NbW3Se4Te4 (space group Pm, No. 6) was studied in r2SCAN+rVV10, where its lattice constant a equals 5.993 Å, its lattice constant b equals 3.456 Å and its lattice constant c equals 13.62 Å.

A (1 0 0) slab of Ca2MgPt2 (space group Immm, No. 71) (d_slab = 6.4 Å) was studied in r2SCAN+rVV10+SOC, where its work function equals 3.59 eV.

Within PBEsol, a neutral B interstitial in Mg8In (space group I4/mmm, No. 139) (supercell of 27 atoms, under magnesium-rich conditions) is found to have a formation energy of 1.14 eV.

Within PBEsol, a (1 0 0) slab of Sc4FeCo3 (space group I4/mmm, No. 139) (d_slab = 10.8 Å) is found to have a work function of 4.00 eV.

Within HISS, KNaRu2O6 (space group C2/c, No. 15) (remark: not the ground state) is found to have a net magnetic moment of 0.20 μB/atom.

Within PBEsol, the (110) surface of Co3CuAl2 (space group P4mm) (7.9 Å film) is found to have a surface energy of 2.12 J/m2.

Within HSE06, Cu11Ga3 (space group Pm, No. 6) is found to have a density of states within about 0.4 eV of the Fermi level of 0.240 states/eV per atom.

Within r2SCAN, the neutral Zr vacancy (site 3 of 3) in HfZr3Sb2As2 (space group P3m1, No. 156) (pure-element reservoirs, 32-atom supercell) is found to have a formation energy of 2.82 eV.

A (1 1 0) slab of BaZrWN4 (space group P21/m, No. 11) (d_slab = 8.0 Å) was studied in HSE12s (remark: doubtful: the cells may differ in a second way, such as a distortion that only some of them made, so their differences needn't come from the stated change), where its calculated smallest direct gap equals 2.868 eV.

A (1 1 0) slab of Fe4PtNi (space group Pmmm, No. 47) (d_slab = 4.2 Å) was studied in HSE12s (remark: doubtful: it includes the strain energy of another functional's geometry), where its surface energy equals 1.47 J/m2.

Within r2SCAN, Ti2Al3Pt3 (space group Pmmn, No. 59) is found to have a formation energy of -0.80 eV/atom.

MgLaSb2 (space group P4/nmm, No. 129) was studied in r2SCAN, where its density of states within about 0.4 eV of the Fermi level equals 0.431 states/eV per atom.

Within HSE06, a (10-11) slab of nickel (space group R-3m, No. 166) (d_slab = 10.5 Å) is found to have a density of states within about 0.2 eV of the Fermi level of 0.276 states/eV per atom, a spin polarisation near the Fermi level of -27.29 % and a largest spin moment on one atom of 1.136 μB.

Within PET-OMat-S (machine-learned potential), MnCr2Co6Ge3 (space group C2/m, No. 12) is found to have a bulk modulus of 191 GPa.

A (11-20) slab of TaVN (space group P3m1, No. 156) (d_slab = 6.0 Å) was studied in PBEsol, where its calculated band gap equals 0.00 eV.

Within PBEsol, the neutral Nb vacancy (site 4 of 4) in Nb2WAlC2 (space group P3m1, No. 156) (48-site supercell) is found to have a density of states within about 0.4 eV of the Fermi level of 0.394 states/eV per atom.